First-principles data

According to DFT (PBEsol), Co on Zn's site in ZnInGaO4 [R3m] (ordered model, neutral, 3 unpaired electrons) (remark: sensitive to a small gap between the defect's levels) has an on-site force constant of Co along the softest direction of 9.7 eV/Å², an on-site IFC of Co (intermediate axis) of 11.5 eV/Å² and an on-site force constant of Co along the stiffest direction of 11.5 eV/Å².